DFT results

AgIrMg₄Ge₂ [P6̄m2, hexagonal] | LDA | electronic DOS in a window of about ±0.2 eV centered on the Fermi energy: 0.242 states/eV per atom
LaNi3Cu2 [P6/mmm] | HSE | electronic DOS in a window of about ±0.2 eV centered on the Fermi energy: 0.310 states/eV per atom
Y3Ir2Pd [P4/mmm] | WC (remark: doubtful) | electronic DOS in a window of about ±0.2 eV centered on the Fermi energy: 0.489 states/eV per atom
InAu₃Sb₂ [I4/mmm, tetragonal], shear strain of +1.8% between the [100] and [001] directions | vdW-DF3-opt2 | electronic DOS in a window of about ±0.2 eV centered on the Fermi energy: 0.421 states/eV per atom